Computed values

K2ZnSnSe4 (space group P4/nbm) (window: 150 450) was studied in HSE06, where its position of the strongest Raman peak between 150 and 450 cm⁻¹ (HSE06) equals 198 cm⁻¹, its dS/dΩ of the strongest Raman line within 150–450 cm⁻¹ (HSE06) equals 2265.5 10⁻⁹ per cm and steradian, its sum of HSE06 scattering efficiencies of all Raman peaks from 150 to 450 cm⁻¹ excluding longitudinal optical phonons equals 3422.4 10⁻⁹ per cm and steradian, its fraction of the full spectrum's integrated Raman intensity due to the strongest line from 150 to 450 cm⁻¹, calculated with HSE06 equals 54 % and its highest zone-centre vibrational wavenumber from HSE06, excluding the LO shift equals 259 cm⁻¹.